Crystal & System & Method & Remark & Adiabatic ionization energy [eV] \\
\hline
gaseous CuBr2 & name: copper dibromide & CCSD(T)//ωB97X-D3(BJ) & not checked against measurements; a ground state's spin is unsure & 9.96 \\